{"formula": "Bi3SbSeTe5", "sg": "Pm", "case": "+0.5% biaxial strain in the (001) plane", "xc": "rev-vdW-DF2", "remark": "doubtful: the gap is so narrow that the bands may be crossed or inverted", "calculated energy band gap [eV]": 0.08}
{"formula": "tetragonal Ni₄SnSb", "sg": "P4mm, No. 99", "xc": "HSE", "calculated energy band gap [eV]": 0.00}
{"formula": "orthorhombic LaTiO₃", "sg": "Pnma, No. 62", "xc": "GGA-PBEsol", "density of states within about 0.4 eV of the Fermi energy [states/eV per atom]": 0.459}
{"formula": "LaRu2FeO6", "sg": "R3", "case": "-1.2% biaxial strain in the (0001) plane", "xc": "GGA-PBEsol", "remark": "doubtful", "strain energy per atom [meV/atom]": 2.280, "direction-averaged in-plane stress σip (positive for tension) [GPa]": -2.594}
{"formula": "Cs2LiRhF6", "sg": "Fm-3m", "case": "on the lattice of Rb2LiRhF6", "xc": "r2SCANh", "calculated Eg^dir [eV]": 3.769, "median of the energy distribution of optical transitions [eV]": 14.56}
{"formula": "tetragonal Ag₅PO₄Te", "sg": "P4/nmm, No. 129", "xc": "GGA-PBEsol", "G_VRH [GPa]": 23.45, "E_VRH [GPa]": 63.89, "single-crystal elastic constant C11 [GPa]": 93.05, "single-crystal elastic constant C12 [GPa]": 68.03, "single-crystal elastic constant C13 [GPa]": 67.30}
{"formula": "VFeIrNi", "sg": "Pmmm", "case": "+0.5% biaxial strain in the (001) plane", "xc": "optB86b-vdW", "remark": "doubtful", "density of states within about 0.2 eV of the Fermi energy [states/eV per atom]": 0.651, "Fermi velocity averaged over the Fermi surface [10⁵ m/s]": 3.137, "spin polarization ratio near the Fermi energy [%]": -35.75, "maximum spin magnetic moment on a single atom [μB]": 1.975}
{"formula": "monoclinic Ti₅CrN₆", "sg": "C2/m, No. 12", "xc": "HSEsol", "remark": "not the ground state", "net magnetic moment μ [μ_B/atom]": 0.20}
{"formula": "orthorhombic CoRhAs₂", "sg": "Pmn2₁, No. 31", "xc": "mBEEF", "calculated energy band gap [eV]": 0.00}
{"formula": "tetragonal Na₃TaO₄", "sg": "I4̄2m, No. 121", "xc": "GGA-PBEsol", "formation energy per atom [eV atom⁻¹]": -2.27}
{"formula": "hexagonal ZrS₂", "sg": "P6₃mc, No. 186", "xc": "DFT-LDA", "V/N [Å^3/atom]": 21.5}
{"formula": "trigonal CdZrF₆", "sg": "P3̄1c, No. 163", "case": "(0001)-plane biaxial strain: -1.5%", "xc": "PET-MAD-S 1.6 (machine-learned potential)", "strain energy per atom [meV/atom]": 0.631, "direction-averaged in-plane stress σip (positive for tension) [GPa]": -0.450}